Computed values

At the PBEsol ΔSCF on r²SCAN+rVV10 geometries level, a C atom (in C12H33HfN4; bonded to 2 H, N and C; C-N 1.48 Å, C-C 1.52 Å) of reacted Hf(NEtMe)4 (turned into C12H33HfN4 (with H from the slab, on O)) on amorphous SiO2 with 4.1 OH per nm² (coverage 0.69 per nm²) (remark: not checked against measurements; one small patch, and a learned potential made the glass; the surface is metastable, as it has a lower form; other products may be lower) shows a ΔBE(C 1s) vs. gas-phase TEMAHf (reference C bonded to 2 H, N and C) of -0.02 eV.

At the r²SCAN+rVV10//rev-vdW-DF2 level, the reaction RhCl(CO)2* + Si* → Rh(CO)2* + SiCl* on Si-terminated MnP-type RhSi(011) (axes b < a < c) precovered with 12.6 Si per nm² (1.58 nm² cell) (remark: the same calculation in rev-vdW-DF2 missed its lab check on clean surfaces' barriers; the surface itself rearranges; an adsorbed state may be short-lived; it may split as it lands; the search may have missed a lower arrangement of the layer) shows an Ea relative to separately adsorbed reactants of 0.70 eV.

At the r²SCAN ΔSCF on r²SCAN+rVV10 geometries level, a C atom (bonded to H and 2 C, and to W of the surface; C-C 1.44 to 1.45 Å, C-surface W 2.52 Å; one of 2 alike) of intact adsorbed benzaldehyde on uncovered (110) face of tungsten (0.88 nm⁻² coverage) (remark: its lab check passed, but had no case like this) shows a C 1s core-level binding energy relative to EF (calibrated against one experimental peak) of 284.71 eV.

According to RPBE//r²SCAN+rVV10, the reaction Ti(acnac)2* + Hacnac(g) → Ti(acnac)3* + H* (on O) (acnac = 4-iminopent-2-en-2-olate) at a top Ti atom (originally bonded to 5 O) on bare anatase TiO2(101) surface (1.55 nm^2 surface supercell) (remark: not checked against measurements; a state may be metastable; crowded by its periodic images) has a reaction energy of the ligand uptake step of 0.65 eV.